Simulation summary

Crystal & System & Functional & Remark & Mean bond length ⟨r⟩ of the stretching bonds [Å] & Cartesian harmonic force constant k coupling the two atoms along their bond [eV/Å²] \\
\hline
amorphous SiO₂ surface with 4.1 OH groups per nm² & band of the antisymmetric C-H stretch of CH3 bonded to O (6 modes per cell) at the reacting site after the step O-H* + Si(nPr)(OMe)3 → O-Si(OMe)3* + C3H8, computational cell 1.5 nm² in area & r2SCAN+rVV10 & one small patch, and a learned potential made the glass; the product may have lower forms & 1.092 & 30.2 \\